DFT results

With r2SCAN, we obtain for O at the Σ11 (113)[1-10] symmetric tilt grain boundary of fcc Ir (one Ir atom replaced by solute per 0.86 nm² of GB, 0.5 Å from the boundary plane) (remark: this method missed its lab check; the solute relaxes over 1 Å off that site) a segregation energy from substitutional solution in bulk iridium (negative when the solute is bound) of -0.61 eV.